Simulation summary

1. MoSiC2 (P63mc), +2% biaxial strain in the (10-10) plane: PBEsol lattice constant c 11.34 Å, density 5.208 g/cm³, mean distance to the nearest neighbour 1.938 Å, shortest distance from Si to its first shell of neighbours 1.872 Å, longest distance from Si to its first shell of neighbours 1.983 Å, strain normal to the (10-10) plane -1.329 %